Computed values

compound, symmetry, case, method, remark, result
Cd₂SnSiO₆, R3, "neutral cadmium-on-tin antisite defect, calculated in a cell of 40 atoms", GW (G0W0 from r²SCAN), -, theoretical E_LUMO − E_HOMO 1.500 eV
GeBiTe₃, P1̄, "substitutional arsenic on the germanium site, 1 of 6 replaced", PBEsol, -, theoretical E_LUMO − E_HOMO 0.000 eV
Cd₃Hg₃S₅Te, P3m1, "neutral cadmium vacancy (site 2 of 3), calculated in a cell of 36 atoms", HSE06, "doubtful: a missing or small moment may come from starting with too little spin, or none", theoretical E_LUMO − E_HOMO 0.000 eV
ZrSnS₃Se, Imm2, "substitutional lead on the tin site, 1 of 4 replaced", HLE16, -, theoretical E_LUMO − E_HOMO 0.000 eV
Sb4Te3, C2/m, -, HSE06+D3(BJ), -, theoretical E_LUMO − E_HOMO 0.039 eV
Rb₂AgCoCl₆, Fm3̄m, "neutral silver-on-rubidium antisite defect, calculated in a cell of 40 atoms", LDA, -, theoretical E_LUMO − E_HOMO 0.100 eV
BaAg₂GeSSe₃, P1, "neutral selenium-on-sulfur antisite defect, calculated in a cell of 32 atoms", PBEsol, -, theoretical E_LUMO − E_HOMO 0.064 eV
TlCuS, P4/nmm, "substitutional zinc on the copper site, 1 of 8 replaced", r²SCAN, -, theoretical E_LUMO − E_HOMO 0.000 eV
In₆N₅As, P3m1, "neutral nitrogen vacancy (site 2 of 5), calculated in a cell of 36 atoms", HSE06, -, theoretical E_LUMO − E_HOMO 0.000 eV
Ga4TeS3, Cm, "Bi substituting for Te, 1 in 4", rVV10, -, theoretical E_LUMO − E_HOMO 0.000 eV
MgZrNb2O8, P2, "V substituting for Zr, 1 in 4", HSE06, -, theoretical E_LUMO − E_HOMO 2.960 eV; net spin magnetic moment per cell 1 μB; highest spin magnetic moment among all atomic sites 0.846 μB
WCl₃Br, Immm, "neutral chlorine-on-bromine antisite defect, calculated in a cell of 30 atoms", HSE06+D3(BJ), -, theoretical E_LUMO − E_HOMO 1.106 eV
Al₇As₅Sb₂, R3m, "substitutional tin on the aluminum site (site 7 of 7), 1 of 21 replaced", HSE06, -, theoretical E_LUMO − E_HOMO 0.000 eV
SrBiNO₅, P1, "neutral oxygen vacancy (site 5 of 6), calculated in a cell of 32 atoms", r²SCAN, -, theoretical E_LUMO − E_HOMO 0.936 eV
ZnGa₂SnN₄, I4̄, "neutral zinc-on-tin antisite defect, calculated in a cell of 40 atoms", HSE06, "doubtful: the run may have ended in a false, metastable or unconverged electronic or spin state", theoretical E_LUMO − E_HOMO 0.000 eV
Cd₇HgSe₈, P3m1, "neutral cadmium vacancy (site 3 of 7), calculated in a cell of 48 atoms", PBEsol, -, theoretical E_LUMO − E_HOMO 0.000 eV
In₂Te₃, Cm, -, WC, -, theoretical E_LUMO − E_HOMO 0.077 eV
GaAlBN₃, Cmc2₁, "neutral nitrogen vacancy (site 1 of 3), calculated in a cell of 24 atoms", r²SCAN+D3(BJ)-ATM, -, theoretical E_LUMO − E_HOMO 0.000 eV
VFeF₆, R3̄, "substitutional nickel on the iron site, 1 of 4 replaced", HSE06, -, theoretical E_LUMO − E_HOMO 0.000 eV; net spin magnetic moment per cell 10 μB; highest spin magnetic moment among all atomic sites 4.348 μB
ScI₃, -, "substitutional titanium on the scandium site in a sheet, 1 of 8 replaced", PBEsol, -, theoretical E_LUMO − E_HOMO 0.123 eV
monoclinic ZnWO₄, -, "substitutional tin on the zinc site, 1 of 4 replaced", PBEsol0, -, theoretical E_LUMO − E_HOMO 2.720 eV
Ra₂LaOsO₆, Fm3̄m, "neutral interstitial copper, calculated in a cell of 30 atoms", HSE06, not the ground state, theoretical E_LUMO − E_HOMO 0.000 eV; net spin magnetic moment per cell 8 μB; highest spin magnetic moment among all atomic sites 1.630 μB
KAuSe, Cmcm, "substitutional mercury on the gold site, 1 of 8 replaced", HSE06, -, theoretical E_LUMO − E_HOMO 0.771 eV; net spin magnetic moment per cell 1 μB; highest spin magnetic moment among all atomic sites 0.204 μB
Ti₂VO₆, P4₂/mnm, "neutral oxygen vacancy (site 1 of 2), calculated in a cell of 36 atoms", HSE06, -, theoretical E_LUMO − E_HOMO 0.923 eV; net spin magnetic moment per cell 6 μB; highest spin magnetic moment among all atomic sites 1.448 μB